Calculated properties

Within HSE06 hybrid DFT, AlNiFrF6 [Imma, no. 74] is found to have a computed bandgap of 6.4 eV.
Within r2SCAN+rVV10, Pb3AgBr6Cl2 [C2/m, no. 12] is found to have a computed bandgap of 0.0 eV.
Pu2SrBa3O9 [C2/m, no. 12] was studied in HSE06 hybrid DFT, where its computed bandgap equals 2.6 eV.
Au2NaCs3P2 [Pm, no. 6] was studied in HSE06 hybrid DFT, where its computed bandgap equals 1.3 eV.
Within r2SCAN+rVV10, HfCuRbTe2Se [Cmcm, no. 63] is found to have a computed bandgap of 0.2 eV.
L12 Mg3In [Pm-3m] was studied in r2SCAN meta-GGA, where its computed bandgap equals 0.0 eV. In the lab, Mg3In (Pm-3m) shows a band gap of 0 eV (AuCu3 type, a metal, no gap).
CaRhTeO6 [P312] was studied in HSE06 hybrid DFT, where its computed bandgap equals 1.7 eV.
Within GW (G₀W₀@r2SCAN), AgGa5S8 [P-42m] is found to have a computed bandgap of 2.7 eV.
PuEr2Cs2S6 [C2/m, no. 12] was studied in HSE06 hybrid DFT (remark: 4f levels left out), where its computed bandgap equals 2.1 eV.
Within HSE06 hybrid DFT, FeCoP4 [P2/m] is found to have a computed bandgap of 0.0 eV.
Within HSE06 hybrid DFT, CrLi5Br4Cl4 [Cmmm, no. 65] is found to have a computed bandgap of 3.3 eV.
Within HSE06 hybrid DFT, spodiosite-type Ca2AsO4Cl is found to have a computed bandgap of 5.8 eV.
CoO2 [C2/m] was studied in HSE06 hybrid DFT, where its computed bandgap equals 2.1 eV.
Ta2BaO6 [Pmma, no. 51] was studied in HSE06 hybrid DFT, where its computed bandgap equals 4.1 eV. In experiments on Ta2BaO6 (orthorhombic), the band gap is 4.1 eV.
Within HSE06 hybrid DFT, TiZrPb2O6 [Cm, no. 8] is found to have a computed bandgap of 3.9 eV.
Th2PbRb2Te6 [C2/m, no. 12] was studied in HSE06 hybrid DFT, where its computed bandgap equals 2.5 eV.
Within HSE06 hybrid DFT, Rb2CaF4 [I4/mmm] is found to have a computed bandgap of 8.1 eV.
Within HSE06 hybrid DFT, PuCdNaCl6 [P-31c, no. 163] is found to have a computed bandgap of 3.7 eV.
Zr2O3 [Pnma, no. 62] was studied in HSE06 hybrid DFT, where its computed bandgap equals 0.7 eV.
Within HSE06 hybrid DFT, Tl2AuBr4 [P4/mmm] is found to have a computed bandgap of 1.3 eV.
Within r2SCAN+rVV10, SnAg2Te2 [C2/c, no. 15] is found to have a computed bandgap of 0.4 eV.
Within HSE06 hybrid DFT, Li2SeCl6 [R-3, no. 148] is found to have a computed bandgap of 3.9 eV.
Cs2Mg(SeO4)2·6H2O [P2_1/c, no. 14] was studied in HSE06 hybrid DFT, where its computed bandgap equals 6.2 eV.
InAgGeS3 [Cmcm, no. 63] was studied in HSE06 hybrid DFT, where its computed bandgap equals 1.6 eV.
Ag2CaO4 [Pbcm, no. 57] was studied in r2SCAN meta-GGA, where its computed bandgap equals 1.0 eV.
InCuTeS [R3m, no. 160] was studied in HSE06 hybrid DFT, where its computed bandgap equals 0.0 eV.
Mn4GeS8 [F222, no. 22] was studied in r2SCAN meta-GGA, where its computed bandgap equals 0.3 eV.
IrYbF7 [P2_1, no. 4] was studied in r2SCAN meta-GGA, where its computed bandgap equals 0.2 eV.
Within HSE06 hybrid DFT, C16H21AlClN [P-1, no. 2] is found to have a computed bandgap of 5.1 eV.
AlGaMnO4 [Cmcm, no. 63] was studied in r2SCAN+U, where its computed bandgap equals 1.9 eV.
Within r2SCAN+U, CaMn3Sn4O12 [Im-3] is found to have a computed bandgap of 0.9 eV.
Within HSE06 hybrid DFT, PdNiCaP2 [I-4m2, no. 119] is found to have a computed bandgap of 0.0 eV.